DFT results

CdZnSnO4 in Pmc21, nitrogen incorporated on the oxygen sublattice (site 1 of 4), x_N = 12.5% by LDA+U -> max. atomic spin moment m_s 0.758 μB